Calculated properties

rVV10 predicts that a neutral missing Pt atom (v_Pt) (site 2 of 4) in trigonal ordered PtSe1.5Te0.5 (No. 156) (36-atom supercell, elemental reference states) has an E_f of 1.91 eV.

PBEsol predicts that a neutral Ga antisite on the Au site (Ga_Au) in tetragonal Y3Au2Ga (No. 123) (24-atom supercell, elemental reference states) has an E_f of 0.54 eV.

r2SCAN gives a neutral Pd-on-Y antisite (4-fold site) in Y3Pd2 (P4/mbm) (30-atom cell, Pd-rich) an E_f of -2.10 eV.

HSE06 predicts that a neutral Y antisite on the Au site (Y_Au) (next to 6 Au and 8 Y) in tetragonal Y4Au5In (No. 123) (40-atom supercell, elemental reference states) (remark: doubtful: it includes the strain energy of another functional's geometry) has an E_f of 2.89 eV.